DFT results

We ran HSE06+D3(BJ) on neutral interstitial Se (Se_i) in ordered PtS0.2Se1.8 (P3m1) (45-site supercell, all Δμ = 0 relative to the elemental phases) (remark: doubtful: it includes the strain energy of another functional's geometry) and found that its defect formation enthalpy ΔHf is 1.0 eV.
We ran mBEEF on the (010) surface of La3PSe2 (C2/m) (19.1 Å film) (remark: doubtful: it includes the strain energy of another functional's geometry) and found that its specific surface energy is 1.1 J m-2.
When substitutional S on the Sb site (S_Sb) in ordered Sc2As0.5Sb0.5Bi (P2/m) (1 out of 4) is calculated with DFT (r2SCAN), the ΔE_sub is -1.8 eV.
When AsCSb2Zr4 (P-3m1) is calculated with DFT (PBEsol), the bulk modulus B is 132 GPa.
We ran DFT (PBEsol) on a neutral S vacancy (site 2 of 3) in Cd6S5Se (C2) (36-atom cell) (remark: doubtful: it relaxed to a cell whose proportions differ from the given one's by over 8%) and found that its calculated largest Eg near the Fermi energy is 1.504 eV and its calculated ε(lowest unoccupied) − ε(highest occupied) is 1.504 eV.
We ran HISS on a (110)-oriented As3BrHg2 surface (C2/c) (12.1 Å thick film) and found that its EA is 4.3 eV.
When a (010)-oriented slab of Se3Sn2Sr (~11 Å thick, indexed on the ordered crystal's axes, outermost Se replaced by S) is calculated with hybrid DFT (HSE06), the calculated band-gap energy is 1.4 eV.
We ran OFR2 on the (110) surface of Nb3In (P4/mmm) (12.0 Å film) (remark: doubtful: it includes the strain energy of another functional's geometry) and found that its specific surface energy is 1.9 J m-2.
When a (001)-oriented slab of Ag8Au2Zn (~12 Å thick, indexed on the ordered crystal's axes, outermost Ag replaced by Cd) is calculated with hybrid DFT (HSE06), the workfunction is 4.0 eV.
When substitutional Sn on the In site (Sn_In) in CoInNi2Sb (P-6m2) (1 out of 6) is calculated with DFT (r2SCAN), the spin polarization near the Fermi level is -20.36 % and the largest local spin magnetic moment μ_spin is 0.627 μ_B.
When the (100) surface of Co2Pt5Ni3 (C2/m) (16.3 Å film) is calculated with SOGGA, the total magnetic moment per atom is 0.8 μ_B/atom.
We ran DFT (PBEsol) on CSiV3 (Cmcm) and found that its bulk modulus B is 231 GPa.
We ran PBEsol+D3(BJ) on substitutional Sn on the Al site (Sn_Al) (site 1 of 3) in ordered Ga0.625Al0.375As0.875Sb0.125 (Pm) (1 out of 6) (remark: doubtful: it includes the strain energy of another functional's geometry) and found that its ΔE_sub is 1.3 eV.
When a neutral As-on-Ga antisite (As_Ga) (site 1 of 2) in As5Ga2In4P (Pm) (24-site supercell) is calculated with DFT (r2SCAN), the mean outward relaxation of the nearest neighbours around the defect is 0.101 Å and the largest atomic shift in the host crystal is 0.132 Å.
When a (010)-oriented CuPd4Sn surface (C2/m) (17.2 Å thick film) is calculated with AM05, the DOS within ~0.2 eV of EF is 0.464 states/eV per atom.
We ran HISS on a neutral Al monovacancy (V_Al) in antiperovskite AlCSm3 (40-site supercell) and found that its DOS within ~0.4 eV of EF is 0.360 states/eV per atom, its spin polarization near the Fermi level is 47.65 % and its largest local spin magnetic moment μ_spin is 5.009 μ_B.